Computed values

BaNb10SiO19 in P6_3, #173 was studied in r²SCAN, where its computed hydrostatic deformation potential of the lowest direct gap (dE/d ln V) equals 2.11 eV, its normalized volume derivative of the magnetic moment, (V/M)(dM/dV) equals 0.62 and its bulk modulus equals 180 GPa.
Within r2SCAN+rVV10, WMo2S6 in P3m1 is found to have a computed hydrostatic deformation potential of the lowest direct gap (dE/d ln V) of -1.24 eV and a bulk modulus of 36.1 GPa.
C8H14N2O9Sr in C2/c, #15 was studied in r2SCAN+rVV10, where its computed hydrostatic deformation potential of the lowest direct gap (dE/d ln V) equals -1.46 eV and its bulk modulus equals 25.2 GPa.
Within r2SCAN+rVV10, Tl2TcBr6 in Fm-3m is found to have a computed hydrostatic deformation potential of the lowest direct gap (dE/d ln V) of 1.54 eV, a normalized volume derivative of the magnetic moment, (V/M)(dM/dV) of 0.16 and a bulk modulus of 23.6 GPa.
Within r2SCAN+U, CaCo3V4O12 in P1, #1 is found to have a computed hydrostatic deformation potential of the lowest direct gap (dE/d ln V) of 1.45 eV, a normalized volume derivative of the magnetic moment, (V/M)(dM/dV) of 0.29 and a bulk modulus of 211 GPa.
Ga2GeS4 in Cccm, #66 was studied in r²SCAN, where its computed hydrostatic deformation potential of the lowest direct gap (dE/d ln V) equals -0.22 eV and its bulk modulus equals 45.3 GPa.
Within r2SCAN+rVV10, příbramite (CuSbSe2) is found to have a computed hydrostatic deformation potential of the lowest direct gap (dE/d ln V) of -2.59 eV and a bulk modulus of 49.1 GPa.
Cr2Ta2O11 in R-3m, #166 was studied in r2SCAN+rVV10, where its computed hydrostatic deformation potential of the lowest direct gap (dE/d ln V) equals 0.31 eV and its bulk modulus equals 24.8 GPa.
Within r2SCAN+U, KNiP3O9 in R3 is found to have a computed hydrostatic deformation potential of the lowest direct gap (dE/d ln V) of -1.82 eV, a normalized volume derivative of the magnetic moment, (V/M)(dM/dV) of -0.01 and a bulk modulus of 40.7 GPa.
Within r²SCAN, Li2B2S5 in Cmcm, #63 is found to have a computed hydrostatic deformation potential of the lowest direct gap (dE/d ln V) of -0.93 eV and a bulk modulus of 19.5 GPa.
Within r2SCAN+rVV10, InAlSb2 in R3m is found to have a computed hydrostatic deformation potential of the lowest direct gap (dE/d ln V) of -6.70 eV and a bulk modulus of 51.2 GPa.
Sn4TeSe3 in Pm was studied in r2SCAN+rVV10, where its computed hydrostatic deformation potential of the lowest direct gap (dE/d ln V) equals 1.87 eV and its bulk modulus equals 27.7 GPa.
ordered Ge0.5Si0.5 in P-3m1, #164 was studied in r²SCAN, where its computed hydrostatic deformation potential of the lowest direct gap (dE/d ln V) equals -3.20 eV and its bulk modulus equals 84.5 GPa.
ZnTe in P6_422, #181 was studied in r2SCAN+rVV10, where its computed hydrostatic deformation potential of the lowest direct gap (dE/d ln V) equals -5.67 eV and its bulk modulus equals 57.2 GPa. In experiments on ZnTe (cubic ZnS type, F-43m), the bulk modulus is 51 GPa (mean cation polyhedral modulus, equals crystal's by symmetry).
Within r²SCAN, AgCrS2 in R-3m is found to have a computed hydrostatic deformation potential of the lowest direct gap (dE/d ln V) of 1.54 eV, a normalized volume derivative of the magnetic moment, (V/M)(dM/dV) of 0.48 and a bulk modulus of 70.7 GPa.
La2Ti3O9 in P2_1, #4 was studied in r²SCAN, where its computed hydrostatic deformation potential of the lowest direct gap (dE/d ln V) equals 2.12 eV and its bulk modulus equals 78.7 GPa.